Calculated properties

compound; functional; remark; magnetic moment [μB/atom]
CsCl-type CuZr; PBEsol; doubtful; 0.1